compound & symmetry & system & theory & remark & result \\
\hline
transition-state structure for the SiCl$_{2}$(CH$_{2}$CH$_{2}$CH$_{3}$)(OB(OSiH$_{3}$)$_{2}$) + HCl channel of the gas-phase SiCl$_{3}$(CH$_{2}$CH$_{2}$CH$_{3}$) + B(OH)(OSiH$_{3}$)$_{2}$ reaction & - & singlet path; second reactant: a molecular model of boron's hydroxyl; surface modeled: silica & ωB97X-D3(BJ) & - & imaginary frequency magnitude 170 cm-1; sum of Hirshfeld atomic charges Σq over the fragment from reactant 1 -0.16 e \\
NiSi & Pnma & C randomly substituted for Si, defect-to-lattice-site ratio 12.0:100, corresponding to 24% of the silicon positions & DFT (PBEsol) & many defects may have changed form on relaxing; not fully relaxed & DOS at E$_{F}$ 0.33 states/(eV atom) \\
gas-phase dissociative electron attachment e⁻ + MoO2Me → Mo(O)Me + O⁻ & - & - & CCSD(T)//ωB97X-D3(BJ) & not checked against measurements; some of this molecule's thresholds have a large triples correction & E$_{th}$ (thermochemical, 0 K) 5.24 eV \\
reaction Co(iPr-amd)2* → Co(iPr-amd)* + iPr-amd* on Si-terminated CoSi2(111) & - & iPr-amd: N,N'-diisopropylacetamidinate & optB88-vdW//rev-vdW-DF2 & the same calculation in rev-vdW-DF2 missed its lab check; the barrier may be far too high, as the path may not begin at the reactant's lowest pose; DFT didn't follow the whole path & energy barrier for the surface reaction from the adsorbed initial state 1.03 eV; TS energy vs. gas-phase reactant -1.82 eV \\
stack of two antiparallel SnS$_{2}$ monolayers slipping from the AbC AcB to the AbC BaC stacking sequence & - & ε$_{xx}$ = ε$_{yy}$ = +4%, atomic planes listed from the bottom, A/B/C for anions and a/b/c for cations & optB86b-vdW & the same calculation in r2SCAN+rVV10 missed its lab check; sensitive to the choice of valence shells & shear domain wall thickness in the FK model 2.77 nm \\
InGaZnO$_{4}$ & P2/m & Zn-on-Ga antisite (Zn$_\text{Ga}$), Ga and Zn ordered in rows, charge +1, spin 1, about Cs symmetry, nucleus: In with 6 O at 2.14 to 2.24 Å, 3.28 Å from the atom with the most spin, mean of 2 alike & HSE06 hybrid DFT & the isotropic part lacks core polarization & ¹¹⁵In isotropic hyperfine constant -12.8 MHz; anisotropic ¹¹⁵In hyperfine interaction constant b (A∥ = a + 2b) 0.22 MHz \\
gaseous InEt & - & name: ethylindium & B2GP-PLYP-D3(BJ)//ωB97X-D3(BJ) & not checked against measurements; more diffuse functions might bind the anion more & adiabatic electron affinity 0.17 eV; E(neutral) − E(anion) at the anion's equilibrium geometry 0.15 eV \\
initially bare Si(111), with adatoms and rest atoms (2×2), after adsorbing 15.6 H per nm² & - & 1.53 nm² cell & r2SCAN+rVV10 & a rebuilt layer, which a real surface needn't reach; from a provisional projection & average back-bond ICOHP to Si before surface modification (bonds that stay intact, surface Si that receives 1 added H) -5.17 eV; avg. ICOHP (Si–Si back bonds, intact), after modification, surface Si bound to 1 added H -5.58 eV \\
process Ti(NH$_{3}$)Br(a) → Ti(HBr)(NH$_{2}$)(a) at the N/Ti-terminated TiN(100) surface & - & - & optB88-vdW//rev-vdW-DF2 & the same calculation in rev-vdW-DF2 missed its lab check; a lower path, on which other bonds change too, may exist & energy barrier for the surface reaction from the adsorbed initial state 2.45 eV \\
Mo & Im-3m & [111] tensile deformation with full transverse and shear relaxation & r2SCAN meta-GGA & past the first instability in r2SCAN & smallest molybdenum–molybdenum separation at maximum stress between atoms that were neighbours at zero strain 2.66 angstrom; length of the longest original Mo–Mo bond at the stress maximum 3.41 angstrom \\
amorphous In-Ga-Zn oxide (In:Ga:Zn = 1:2:1) & - & O atom (bonded to 2 In and 2 Ga at 1.90 to 2.47 Å), defect-free, quenched sample 3 & HSE06 on r2SCAN geometries & such values missed their lab check; a learned potential made the glass & ¹⁷O quadrupolar coupling constant C_Q 3.38 MHz \\
gas-phase reaction NbF4(OiPr) → NbF4 + OiPr & - & - & a collision-limit estimate on ωB97M-V//PBE0-D3(BJ) & not checked against measurements & common logarithm of an upper bound on the high-pressure-limit rate constant in s⁻¹ at 200 °C -23.4; common logarithm of an upper bound on the high-pressure-limit rate constant in s⁻¹ at 300 °C -15.9; common logarithm of an upper bound on the high-pressure-limit rate constant in s⁻¹ at 400 °C -10.7 \\
amorphous Al$_{2}$O$_{3}$ slab carrying 7.2 F atoms per nm² of surface & - & etch step *AlF2 + HCl(g) → *AlF2-Cl + H (on 1 O) (HCl splitting its H-Cl bond), initial bond lengths of the site's one Al: Al–F 1.65 and 1.72 Å, Al–O 1.79 and 1.82 Å, 1.11 nm² surface cell & r2SCAN+rVV10 & one patch of a glass that a learned potential made; one site of one small amorphous model; the surface is metastable, as it has a lower form & length of the newly formed Al–Cl bond in the product 2.21 angstrom \\
cleavage of hydrogen from surface-bound SiH$_{2}$Cl, with SiHCl and H both staying adsorbed, on NbSi$_{2}$(10-12) terminated by silicon & - & - & rev-vdW-DF2 & - & Si-H bond length in the transition state (breaking bond) 2.02 angstrom; abs(ν$_{imag}$) at the TS, rigid slab 455 cm-1; q$_{ads}$(TS), net Bader charge -0.61 e; ZPE correction to E$_{a}$,fwd -0.07 eV \\
charge-compensated La/Ge co-doped polar orthorhombic Hf$_{0.5}$Zr$_{0.5}$O$_{2}$ (Pca2_1) with La on 6.25% and Ge on 3.12% of cation sites and vacancies on 1.56% of O sites & - & σ = 0, Zr$_{15}$Hf$_{14}$La$_{2}$GeO$_{63}$ SQS (one configuration), monodomain, direction 1 = longest axis, direction 3 = +P defined from the fluorite structure & r2SCAN meta-GGA & not checked against measurements & second-order elastic constant C44 78 GPa; second-order elastic constant C55 66 GPa; second-order elastic constant C66 102 GPa \\
pristine RuAl(110) & - & C atom (bonded to O and Cr, and to 2 Ru and Al of the surface; one of 4 alike) of intact adsorbed Cr(CO)6, θ = 1.00 nm⁻² & RPBE ΔSCF on r2SCAN+rVV10 geometries & not checked against measurements; at best metastable, as a reacted form is lower & C 1s BE shift (adsorbate-free surface WF added, ref. C bound to O and Cr in Cr(CO)$_{6}$ gas) -3.38 eV \\
α-quartz GeO$_{2}$ & - & N on the O site (N$_\text{O}$), most favourable atomic arrangement for each defect charge & r2SCAN meta-GGA & the supercell may bias an open shell's anisotropy; not checked against measurements & algebraically smallest eigenvalue of P$_{ij}$, the elastic dipole tensor, in the 0 charge state (positive if the crystal expands) -0.7 eV; intermediate principal elastic dipole component, charge 0 (sign convention: positive = expansive) 0.1 eV; largest principal value of the elastic dipole tensor in charge state 0 (positive for lattice expansion) 1.8 eV \\
a-SiO$_{2}$ (4.1 Si-CH$_{3}$/nm²) & - & O atom (in C3H6O2; bonded to H and C; donating an H bond to O) of reacted EtCOOH (turned into C4H9O2 (with CH3 from the slab, on Si)), θ = 0.69 nm⁻² & r2SCAN on r2SCAN+rVV10 geometries & one small patch, and a learned potential made the glass; other products may be lower & Bader charge on O in the ground state -1.19 e; Bader charge of O with the core hole (hole charge included) -0.89 e; ΔN$_{Bader}$ of the adsorbate (core-hole state minus ground state, overestimates charge transfer) 0.25 \\
gaseous nitric acid (HNO3) & - & N atom (bonded to 3 O), isolated, in vacuum & PBEsol ΔSCF on r2SCAN+rVV10 geometries & - & N 1s binding energy (referenced to the vacuum level, calibrated to one measured line) 414.21 eV; nitrogen 1s core-electron binding energy shift (ΔCEBE) from N bonded to 3 H in gaseous NH$_{3}$ 8.69 eV \\
adsorbed H$_{2}$O on clean RuO$_{2}$(110) & - & adsorbed as the whole molecule, 0.85 per square nanometre & rev-vdW-DF2 & the same calculation in r2SCAN+rVV10 missed its lab check & adsorption energy (negative if bound) -1.31 eV \\
IrSi & Pnma & iridium–silicon divacancy & RPBE & the same calculation in r2SCAN missed its lab check on diffusion in compounds; the perfect crystal would probably distort at 0 K; a lower path may exist; the crystal distorts easily, so it may depend on the cell; may not be converged with the cell's size & E$_{a}$ for diffusion ∥ a, including the formation energy, stoichiometric material at 300 °C 4.65 eV; b-axis diffusion activation energy, E$_{f}$ + E$_{m}$, stoichiometric crystal at 300 °C 4.24 eV; activation enthalpy for diffusion parallel to c, ΔH$_{f}$ + ΔH$_{m}$, at stoichiometry and 300 °C 4.65 eV \\
CuAu-I ordered InGaAs$_{2}$ & - & C on the As site (C$_\text{As}$), In and Ga in alternate (001) planes (the real alloy is mostly random), charge -1, C2v symmetry & RPBE at r2SCAN's lattice & - & average distance between the defect C and its 2 neighbouring Ga atoms in a supercell of 64 lattice sites sampled at a single k-point 2.043 angstrom \\
the reactant complex of the gas-phase insertion MoOF4 + SiF2 → MoO(SiF3)F3 & - & singlet & r2SCAN-D4//ωB97X-D3(BJ) & not checked against measurements & ΔH(298 K) relative to separated reactants -35.1 kJ mol⁻¹ \\
vacancy-compensated Ba-doped Hf$_{0.5}$Zr$_{0.5}$O$_{2}$ (monoclinic, P21/c) with 3.12% Ba on cation sites and 1.56% vacancies on O sites & - & polar-phase (111) in-plane lattice, ε$_{∥}$ = +1%, this phase in its lowest-energy epitaxial orientation, single quasirandom Zr$_{16}$Hf$_{15}$BaO$_{63}$ supercell & r2SCAN+rVV10 & - & cell volume divided by the number of cation sites 33.42 Å3; average in-plane normal stress, (σ$_{1}$ + σ$_{2}$)/2, tension positive -5.0 GPa \\